Simulation summary

compound  system  functional  remark  log10(k/s⁻¹) for barrier crossing from the adsorbed state at 25 °C  log10(k/s⁻¹) for barrier crossing from the adsorbed state at 250 °C  log10(k/s⁻¹) for barrier crossing from the adsorbed state at 600 °C
α-cristobalite SiO2(101) with 4.9 Cl per nm²  etch step (*O)3SiCl + HF(g) + NH3(g) → (*O)2SiClF + *OH + NH3(g) (HF breaking the Si-O back bond, with NH3 as the proton's relay), 1.63 nm² cell  transition-state theory on HSE06-D3(BJ)//r2SCAN+rVV10  r2SCAN+rVV10 missed its lab check on barriers; the products lie above the transition state  -1.1  4.1  6.8